A dilute solid solution of bismuth in SrIn$_4$ (space group I4/mmm) was studied in r2SCAN (remark: it replaces In; with a chemical potential of -0.09 eV for the replaced atom), where its E$_{sol}$ relative to the pure solute element equals 0.50 eV.
A dilute solid solution of manganese in CaIrZn$_3$ (space group P4/nmm) was studied in r2SCAN (remark: it replaces Zn; with a chemical potential of -0.19 eV for the replaced atom), where its E$_{sol}$ relative to the pure solute element equals 0.37 eV.
A dilute solid solution of ruthenium in rock-salt TiC was studied in r2SCAN (remark: it replaces Ti; with a chemical potential of -1.96 eV for the replaced atom), where its E$_{sol}$ relative to the pure solute element equals 1.45 eV.
A dilute solid solution of tin in ScPtZn (space group Cmcm) was studied in r2SCAN (remark: it replaces Sc; with a chemical potential of -1.69 eV for the replaced atom), where its E$_{sol}$ relative to the pure solute element equals -0.25 eV.